DFT results

HfCl4 on chlorinated monoclinic HfO2(-111) with 2.3 singly coordinated (terminal) and 6.9 bridging Cl per nm², non-dissociative adsorption, θ = 0.76 nm⁻² by r2SCAN+rVV10 (remark: not checked against measurements) => adsorption energy (negative if bound) -0.55 eV
reaction AlH2(dmap)* → AlH2* + dmap* on Al-terminated θ-CuAl2(001), dmap: 1-dimethylamino-2-propoxide by rev-vdW-DF2 (remark: this method missed its lab check; DFT didn't follow the whole path) => forward barrier E_a,fwd, referenced to the adsorbed reactant 1.29 eV, apparent activation energy relative to the gas-phase reactant -0.97 eV
orthorhombic KC8 (space group Fddd), r2SCAN-optimized geometry with lattice parameters a < b < c by HSE06 + Boltzmann transport with a constant mean free path (remark: not checked against measurements) => orbital MR (B ⊥ I, Bλ = 100 T nm, three-axis average) 2.1 %, orbital MR (B ⊥ I, Bλ = 1000 T nm, three-axis average) 60 %, three-axis-averaged longitudinal orbital magnetoresistance at Bλ = 100 T·nm 0.93 %, three-axis-averaged longitudinal orbital magnetoresistance at Bλ = 1000 T·nm 19 %
gaseous Ga2(C6H9F3NO)2(Me)4 (C6H9F3NO has SMILES CC(C)(C)N=C([O-])C(F)(F)F), from the crystal with space group P21/c, 2 formula units per primitive cell, hypothetical packing copied from the Al analogue, an ordered model of a disordered crystal by rev-vdW-DF2 => molecular dipole moment 1.09 D, mean distance between bonded gallium and nitrogen atoms 2.190 Å, mean distance between bonded gallium and oxygen atoms 2.267 Å, mean distance between bonded gallium and carbon atoms 1.958 Å
polar Pca2₁ Hf0.5Zr0.5O2 containing Sc on 6.25% of cation sites together with compensating O-site vacancies on 1.56% of O sites, (111) film, in-plane biaxial strain +2%, a single quasi-random Hf15Zr15Sc2O63 configuration, best (lowest) unconstrained path found for reversing P in 32 f.u. by r2SCAN+rVV10 => transition-state volume per cation 34.12 Å³, calculated E_gap (at the transition state) 4.18 eV
amorphous oxide of Ga and Zn in the atomic ratio 5:1, Zn atom (bonded to 5 O at 2.03 to 2.16 Å), quenched sample no. 1, free of defects by LAK on r2SCAN geometries (remark: such values missed their lab check; a learned potential made the glass) => ⁶⁷Zn C_Q 9.7 MHz
gas-phase dissociative electron attachment e⁻ + HfF4(OMe2) → HfF3(OMe2) + F⁻ by B2GP-PLYP-D3(BJ)//ωB97X-D3(BJ) (remark: not checked against measurements) => E_th (thermochemical, 0 K) 3.68 eV
first transition state in the aqueous cleavage of the Si-O bond of Si(OSiH3)2(CH3)-OSiH3 (a cluster model of a low-k organosilicate) by water (helped by H2PO4⁻), 3 further explicit waters, etchant at 1 mol/L, associative path; at this point: Si-O forms by B3LYP-D4/C-PCM => internuclear distance of the scissile Si–O bond to the leaving group 1.665 Å, magnitude of the imaginary frequency ν‡ 79 1/cm, bond-forming Si–O distance 2.241 Å, ∠(incoming group···central atom–leaving group) 83 degrees
the reaction MoCl4(g) + 2/3 B2H6(g) → Mo(s) + 4/3 BCl3(g) + 2 H2(g) by optB88-vdW//rev-vdW-DF2 (remark: this method missed its lab check, putting depositions too far uphill) => electronic energy change of the reaction, ΔE -1.15 eV, reaction free energy at 200 °C with each gas at 1 bar -2.14 eV, reaction free energy at 300 °C with each gas at 1 bar -2.30 eV, reaction free energy at 400 °C with each gas at 1 bar -2.46 eV
Au(SO3)2³⁻ (aq), linear, singlet, ligand bound by 2 S; ligand, in any protonation state: sulfite by B3LYP-D4/C-PCM with no outer waters => ZPE 62.5 kJ/mol, coordination number of gold 2
the gas-phase dissociation Ru(C6H6) → Ru + C6H6 by ωB97M-V//ωB97X-D3(BJ) (remark: not checked against measurements; an atom's spin-orbit lowering may be too small) => BDE(0 K) 1.91 eV
Ag in place of one Al atom in the top plane of the Al/Ir-terminated IrAl(110) surface by RPBE on rescaled rev-vdW-DF2 geometries (remark: the same calculation in rev-vdW-DF2 missed its lab check on pure metals) => formation energy of substitutional Ag on the Al site (referenced to the elemental solids) 2.07 eV, segregation energy E_seg with respect to the same type of site at a depth of 4.4 Å (negative if this site is favoured) -1.32 eV
F on O's site in amorphous In-Zn oxide (In:Zn = 5:1), at an O site originally bonded to Zn at 1.90 Å, In at 2.09 Å, In at 2.22 Å, Fermi level at the conduction band minimum, against ½F2 and ½O2 by HISS (remark: a learned potential made the glass; not checked against measurements; one site in one model) => energy of formation for charge state +1 -1.70 eV
amorphous Ga2O3, Ga atom (bonded to 4 O and 1 H; to 5 O without the defect; 1.78 Å from the defect) at an O vacancy holding two H (charge +2; as one H on metal and a hydroxyl; the missing O was bonded to 3 Ga; nearest metals Ga at 1.8 Å, Ga at 1.8 Å, Ga at 2.6 Å, Ga at 3.1 Å and Ga at 3.5 Å) by HSE06 on r2SCAN geometries (remark: such values missed their lab check; a learned potential made the glass) => nuclear quadrupole coupling constant C_Q of ⁷¹Ga -12.3 MHz
3-atom Ni cluster adsorbed on H-passivated Si(100)-2×1, one H bonded to every dimer atom, energetically lowest form found, including reactive binding to the surface by rev-vdW-DF2 (remark: the same calculation in r2SCAN+rVV10 missed its lab check; an atom lies within the surface; it reacts with the surface, and a lower structure may well be missing; the program warned about an electronic state) => binding energy per atom relative to free atoms (positive = bound) 4.13 eV
an extra Cu atom in amorphous ZnSnO3, charge +1, mean over cells by r2SCAN+rVV10 on r2SCAN geometries (remark: not checked against measurements; a learned potential made the glass) => energy barrier to migrate 10 Å from the most stable site 1.47 eV